DFT results

| Crystal | Symmetry | System | Functional | Remark | Result |
|---|---|---|---|---|---|
| orthorhombic ordered Hf0.5Ti0.5Nb3 | Cmmm | - | MACE-MPA-0 (machine-learned potential) | without LO-TO splitting | highest optical phonon frequency at Γ 184 cm⁻¹ |
| tetragonal ordered AlP0.4As0.6 | I-4m2 | at 1.5 GPa | WC | - | calculated minimum direct band gap 1.375 eV |
| rhombohedral HfTeF2 | R3m | - | r2SCAN | - | lowest ω_opt(Γ) (< 0 if imaginary) 125.0 cm⁻¹ |
| LiScAuAl | F-43m | on the lattice of LiScAuGa | HSE06 | - | calculated minimum direct band gap 1.523 eV |
| La2LuScO6 | P21/c | - | r2SCAN+SOC | - | calculated band gap 4.35 eV |
| tetragonal W2SnP | P4mm | - | r2SCAN+rVV10 | - | formation energy per atom 0.07 eV per atom |
| trigonal ZrSSe | P3m1 | - | rev-vdW-DF2 | - | volume per atom 23.9 Å^3/atom |
| tetragonal MgAg2SnSe4 | I-4 | - | r2SCAN | - | formation energy per atom -0.59 eV per atom |
| TiPt2Ge3 | Pm | - | r2SCAN+SOC | - | near-Fermi-level density of states (DOS, window half-width ≈ 0.2 eV) 0.483 states/eV per atom |
| tetragonal Ga3BN2P2 | P-4m2 | - | PBEsol | - | θD^el 609.3 K |
| hexagonal TiAg | P-6m2 | 3:3 superlattice | r2SCAN | - | near-Fermi-level density of states (DOS, window half-width ≈ 0.4 eV) 0.794 states/eV per atom; directionally averaged bare plasma frequency 2.883 eV; intraband plasma energy for polarisation parallel to the basal plane 3.275 eV; Drude plasma energy ħω_p along the c axis 1.867 eV; direction-averaged ρλ 20.20 10⁻¹⁶ Ω m²; basal-plane ρλ 16.17 10⁻¹⁶ Ω m² |
| cubic Na3TeF | Pm-3m | - | G0W0+BSE | - | refractive index at 589 nm including excitonic effects 2.184 |